Simulation summary

We ran ωB97M-V//r2SCAN+rVV10 on a neutral Sb atom on N's site in clean (112̄0) surface of GaN (1.14 nm² cell) (remark: r2SCAN+rVV10 missed its lab check) and found that its segregation energy from the fifth atomic layer to the top atomic layer (negative if favourable) is -5.96 eV and its segregation energy from the fifth atomic layer to the fourth atomic layer (negative if favourable) is -0.12 eV.

When a neutral Sn atom on Ga's site in clean (112̄0) surface of GaN (1.14 nm² cell) is calculated with RPBE//r2SCAN+rVV10 (remark: r2SCAN+rVV10 missed its lab check; may include the trapping of the dopant's carrier), the segregation energy from the fifth atomic layer to the top atomic layer (negative if favourable) is -1.75 eV, the segregation energy from the fifth atomic layer to the second atomic layer (negative if favourable) is -0.39 eV, the segregation energy from the fifth atomic layer to the third atomic layer (negative if favourable) is -0.21 eV and the segregation energy from the fifth atomic layer to the fourth atomic layer (negative if favourable) is 0.05 eV.